Simulation summary

* Zr$_{6}$CO$_{2}$, slab model of the (10-10) surface, about 15 Å thick (on the ordered crystal's own axes), with Se for the outermost O: vdW-DF3-opt2 density of electronic states g(E) within roughly 0.2 eV on either side of the Fermi level 0.868 states/eV per atom
* EuHgPb (10-10) surface [#186], 4.3 Å film: PBEsol (remark: doubtful: the average over energy may be far from the value at the Fermi level itself, and can even change the other way) density of electronic states g(E) within roughly 0.2 eV on either side of the Fermi level 0.937 states/eV per atom, electron spin polarization in an energy window around E$_{F}$ 50.46 %
* Rh$_{2}$Co, slab model of the (0001) surface, about 13 Å thick ({111} on the underlying cubic axes), with Ru for the outermost Rh: MS-PBEl density of electronic states g(E) within roughly 0.2 eV on either side of the Fermi level 1.201 states/eV per atom, electron spin polarization in an energy window around E$_{F}$ -18.50 %, maximum local spin moment 1.879 μ_B
* Ga$_{4}$NP$_{2}$Sb [#156]: HSE06 density of electronic states g(E) within roughly 0.2 eV on either side of the Fermi level 0.064 states/eV per atom
* CrIr$_{2}$ (10-10) surface [#189], 12.4 Å film: TM density of electronic states g(E) within roughly 0.2 eV on either side of the Fermi level 1.034 states/eV per atom, electron spin polarization in an energy window around E$_{F}$ 10.60 %, maximum local spin moment 2.568 μ_B
* corundum-type vanadium(III) oxide (10-11) surface [#167], 7.9 Å film: TM density of electronic states g(E) within roughly 0.2 eV on either side of the Fermi level 0.323 states/eV per atom, electron spin polarization in an energy window around E$_{F}$ 37.81 %, maximum local spin moment 2.018 μ_B
* TaNbWMo$_{3}$ (001) surface [#11], 8.5 Å film: HSE06 density of electronic states g(E) within roughly 0.2 eV on either side of the Fermi level 0.728 states/eV per atom
* Ti5Si [R32], (10-10) surface, 8.6 Å film: HSE06 density of electronic states g(E) within roughly 0.2 eV on either side of the Fermi level 0.556 states/eV per atom
* IrRhZn$_{4}$Si$_{2}$ (11-20) surface [#187], 10.1 Å film: HSE06 density of electronic states g(E) within roughly 0.2 eV on either side of the Fermi level 0.229 states/eV per atom
* TiPd2In [P63/mmc], (11-20) surface, 8.7 Å film: PBEsol density of electronic states g(E) within roughly 0.2 eV on either side of the Fermi level 0.783 states/eV per atom
* alpha-MoB2 [P6/mmm], (11-20) surface, 7.5 Å film: r2SCAN+rVV10 density of electronic states g(E) within roughly 0.2 eV on either side of the Fermi level 0.640 states/eV per atom
* In5Sn [R32], (10-10) surface, 9.9 Å film: HSE06 (remark: doubtful) density of electronic states g(E) within roughly 0.2 eV on either side of the Fermi level 0.336 states/eV per atom
* V$_{8}$N (100) surface [#136], 17.2 Å film: SOGGA density of electronic states g(E) within roughly 0.2 eV on either side of the Fermi level 1.071 states/eV per atom
* VWTaC3 [P3m1]: rev-vdW-DF2 density of electronic states g(E) within roughly 0.2 eV on either side of the Fermi level 0.500 states/eV per atom
* MgVCo$_{2}$ (110) surface [#123], 6.1 Å film: r2SCAN (remark: doubtful) density of electronic states g(E) within roughly 0.2 eV on either side of the Fermi level 0.795 states/eV per atom, electron spin polarization in an energy window around E$_{F}$ -41.37 %, maximum local spin moment 1.474 μ_B
* YTi$_{2}$Co$_{3}$ (110) surface [#123], 8.4 Å film: HSE06 density of electronic states g(E) within roughly 0.2 eV on either side of the Fermi level 0.674 states/eV per atom
* Zr2AlSi2 [Immm], (100) surface, 5.8 Å film: LDA density of electronic states g(E) within roughly 0.2 eV on either side of the Fermi level 0.823 states/eV per atom
* Co2N, (100) film, about 8 Å thick, with Ir for the outermost Co: r2SCAN density of electronic states g(E) within roughly 0.2 eV on either side of the Fermi level 0.806 states/eV per atom
* Rb2TaF2Br4 [C2/m]: vdW-DF2 density of electronic states g(E) within roughly 0.2 eV on either side of the Fermi level 0.488 states/eV per atom
* AgIn5, (010) film, about 13 Å thick, with Pb for the outermost In: WC (remark: doubtful) density of electronic states g(E) within roughly 0.2 eV on either side of the Fermi level 0.483 states/eV per atom
* SrAu2In [P63/mmc]: PBEsol density of electronic states g(E) within roughly 0.2 eV on either side of the Fermi level 0.460 states/eV per atom
* Ir$_{3}$Rh, slab model of the (111) surface, about 9 Å thick, with Fe for the outermost Rh: PBEsol (remark: doubtful) density of electronic states g(E) within roughly 0.2 eV on either side of the Fermi level 1.195 states/eV per atom
* Gd$_{2}$Pd$_{2}$In (100) surface [#127], 3.8 Å film: r2SCAN (remark: doubtful) density of electronic states g(E) within roughly 0.2 eV on either side of the Fermi level 0.700 states/eV per atom
* Nb$_{5}$Ge (010) surface [#65], 6.8 Å film: r2SCAN density of electronic states g(E) within roughly 0.2 eV on either side of the Fermi level 1.124 states/eV per atom
* La$_{3}$Cu (110) surface [#123], 7.7 Å film: LDA (remark: doubtful) density of electronic states g(E) within roughly 0.2 eV on either side of the Fermi level 1.540 states/eV per atom
* BaAg$_{2}$Al (10-10) surface [#194], 4.0 Å film: r2SCAN density of electronic states g(E) within roughly 0.2 eV on either side of the Fermi level 0.833 states/eV per atom
* NiAgIn$_{2}$ [#44]: PBEsol density of electronic states g(E) within roughly 0.2 eV on either side of the Fermi level 0.420 states/eV per atom, mean Fermi speed 7.611 10⁵ m/s
* TiVInC (11-20) surface [#186], 7.6 Å film: HSE06 density of electronic states g(E) within roughly 0.2 eV on either side of the Fermi level 0.392 states/eV per atom
* Ta$_{3}$W$_{4}$Cr (110) surface [#123], 8.9 Å film: HSE06 (remark: doubtful) density of electronic states g(E) within roughly 0.2 eV on either side of the Fermi level 0.508 states/eV per atom
* CrB-type strontium monogermanide (001) surface [#63], 14.5 Å film: r2SCAN+SOC density of electronic states g(E) within roughly 0.2 eV on either side of the Fermi level 0.212 states/eV per atom
* CaAuAl [#129]: WC density of electronic states g(E) within roughly 0.2 eV on either side of the Fermi level 0.516 states/eV per atom
* Zr$_{3}$ZnN (110) surface [#63], 12.7 Å film: HSEsol density of electronic states g(E) within roughly 0.2 eV on either side of the Fermi level 0.642 states/eV per atom